{"formula": "amorphous Si3N4 with 4.3 NH2 and 4.3 NH per nm²", "case": "AlCl3 adsorbed, 1.16 nm² cell, gas at 10 Pa", "xc": "transition-state theory on r2SCAN+rVV10", "remark": "not checked against measurements; one patch of a glass that a learned potential made; the slab has a lower form", "log10 of the equilibrium fractional coverage by the intact molecule at 250 °C, ignoring reactions": 0.0}
{"formula": "Si(100)-(2×1) surface with one NH2 and one H per dimer and all NH2 groups aligned on one side of the row", "case": "aniline adsorbed, 1.18 nm² cell, gas at 10 Pa", "xc": "transition-state theory on optB88-vdW//r2SCAN+rVV10", "remark": "not checked against measurements", "log10 of the equilibrium fractional coverage by the intact molecule at 250 °C, ignoring reactions": -6.2}
{"formula": "Cu(111) (clean surface)", "case": "HfCl4 adsorbed on a full inhibitor layer of 1-hexyne (bound by BuCCH → C6H9* + ½ H2; 6.1 per nm²), less one molecule per cell,, 1.48 nm² cell, gas at 10 Pa", "xc": "transition-state theory on optB88-vdW//r2SCAN+rVV10", "remark": "not checked against measurements; the adsorbed precursor has a lower state, perhaps behind a barrier; with estimated vibrations", "log10 of the equilibrium fractional coverage by the intact molecule at 250 °C, ignoring reactions": -6.9}
{"formula": "amorphous SiO2 with 4.1×10¹⁴ OH/cm²", "case": "benzaldehyde adsorbed, 1.45 nm² cell, gas at 10 Pa", "xc": "transition-state theory on HSE06-D3(BJ)//r2SCAN+rVV10", "remark": "not checked against measurements; one patch of a glass that a learned potential made; the slab has a lower form", "log10 of the equilibrium fractional coverage by the intact molecule at 250 °C, ignoring reactions": -1.5}
{"formula": "amorphous HfO2 with 6.7 OH per nm²", "case": "bis(cyclopentadienyl)dimethylhafnium adsorbed on a full inhibitor layer of trimethoxy(propyl)silane (bound by Si(nPr)(OMe)3 + H* → SiC5H13O2* + CH4O; 2.5 per nm²), less one molecule per cell,, 1.19 nm² cell, gas at 10 Pa", "xc": "transition-state theory on r2SCAN+rVV10", "remark": "not checked against measurements; one patch of a glass that a learned potential made; with estimated vibrations", "log10 of the equilibrium fractional coverage by the intact molecule at 250 °C, ignoring reactions": -4.8}
{"formula": "W(110) (clean surface)", "case": "HfCl4 adsorbed on a full inhibitor layer of isopropanol (bound by iPrOH → C3H7O* + ½ H2; 4.0 per nm²), 1.48 nm² cell, gas at 10 Pa", "xc": "transition-state theory on r2SCAN+rVV10", "remark": "not checked against measurements; it binds more strongly between the inhibitors; rates may be too high at low temperature; with estimated vibrations", "log10 of the equilibrium fractional coverage by the intact molecule at 250 °C, ignoring reactions": -9.8}
{"formula": "Ru(0001) (clean surface)", "case": "tetrakis(dimethylamido)hafnium adsorbed on a full inhibitor layer of hexanethiol (bound by HexSH → C6H13S* + ½ H2; 5.7 per nm²), less one molecule per cell,, 1.57 nm² cell, gas at 10 Pa", "xc": "transition-state theory on r2SCAN+rVV10", "remark": "not checked against measurements; with estimated vibrations", "log10 of the equilibrium fractional coverage by the intact molecule at 250 °C, ignoring reactions": -9.3}
{"formula": "bare TiN(100)", "case": "tetrakis(dimethylamido)hafnium adsorbed on a full inhibitor layer of 3-hexyne (bound by hexyne → C6H9* + ½ H2; 2.8 per nm²), 1.78 nm² cell, gas at 10 Pa", "xc": "transition-state theory on optB88-vdW//r2SCAN+rVV10", "remark": "not checked against measurements; its electronic state is in doubt; with estimated vibrations", "log10 of the equilibrium fractional coverage by the intact molecule at 250 °C, ignoring reactions": -7.2}
{"formula": "amorphous Al2O3 with 7.2×10¹⁴ OH/cm²", "case": "Mo(CO)6 adsorbed on a full inhibitor layer of methanethiol (bound by MeSH + OH* → CH3S* + H2O; 4.5 per nm²), 1.11 nm² cell, gas at 10 Pa", "xc": "transition-state theory on ωB97M-V//r2SCAN+rVV10", "remark": "not checked against measurements; one patch of a glass that a learned potential made; the slab has a lower form; with estimated vibrations", "log10 of the equilibrium fractional coverage by the intact molecule at 250 °C, ignoring reactions": -6.0}
{"formula": "Mo(110) (clean surface)", "case": "triethylaluminium adsorbed on a full inhibitor layer of (dimethylamino)trimethylsilane (bound by SiMe3(NMe2) → SiC5H14N* + ½ H2; 2.0 per nm²), 1.54 nm² cell, gas at 10 Pa", "xc": "transition-state theory on r2SCAN+rVV10", "remark": "not checked against measurements; the inhibitors move aside, over an unknown barrier; with estimated vibrations", "log10 of the equilibrium fractional coverage by the intact molecule at 250 °C, ignoring reactions": -0.3}
{"formula": "Co(0001) (clean surface)", "case": "H2 adsorbed on a full inhibitor layer of bis(dimethylamino)dimethylsilane (bound by SiMe2(NMe2)2 → SiC6H17N2* + ½ H2; 0.7 per nm²), 1.47 nm² cell, gas at 10 Pa", "xc": "transition-state theory on r2SCAN+rVV10", "remark": "this method missed its lab check on layers' densities and losses; includes a rearrangement of the surface", "log10 of the equilibrium fractional coverage by the intact molecule at 250 °C, ignoring reactions": -9.0}
{"formula": "amorphous TiO2 with 4.1×10¹⁴ OH/cm²", "case": "dicarbonyl(cyclopentadienyl)(ethyl)ruthenium adsorbed, 1.46 nm² cell, gas at 10 Pa", "xc": "transition-state theory on optB88-vdW//r2SCAN+rVV10", "remark": "not checked against measurements; one patch of a glass that a learned potential made", "log10 of the equilibrium fractional coverage by the intact molecule at 250 °C, ignoring reactions": -3.7}
{"formula": "amorphous Ta2O5 with 4.7×10¹⁴ OH/cm²", "case": "bis(ethylcyclopentadienyl)ruthenium adsorbed on a full inhibitor layer of trimethoxy(propyl)silane (bound by Si(nPr)(OMe)3 + H* → SiC5H13O2* + CH4O; 1.6 per nm²), 1.27 nm² cell, gas at 10 Pa", "xc": "transition-state theory on optB88-vdW//r2SCAN+rVV10", "remark": "not checked against measurements; one patch of a glass that a learned potential made; the slab has a lower form; with estimated vibrations", "log10 of the equilibrium fractional coverage by the intact molecule at 250 °C, ignoring reactions": -3.4}
{"formula": "hydroxylated m-ZrO2(-111) with 4.5 × 10¹⁴ bridging OH/cm²", "case": "tetrakis(tert-butoxo)hafnium adsorbed, 1.33 nm² cell, gas at 10 Pa", "xc": "transition-state theory on r2SCAN+rVV10", "remark": "not checked against measurements; includes a rearrangement of the surface", "log10 of the equilibrium fractional coverage by the intact molecule at 250 °C, ignoring reactions": 0.0}
{"formula": "Cu2O(100) with 5.6 bridging OH per nm² (a model of copper's native oxide)", "case": "bis(ethylcyclopentadienyl)ruthenium adsorbed on a full inhibitor layer of acetic acid (bound by AcOH + OH* → C2H3O2* + H2O; 5.6 per nm²), less one molecule per cell,, 1.43 nm² cell, gas at 10 Pa", "xc": "transition-state theory on optB88-vdW//r2SCAN+rVV10", "remark": "not checked against measurements; with estimated vibrations", "log10 of the equilibrium fractional coverage by the intact molecule at 250 °C, ignoring reactions": -6.2}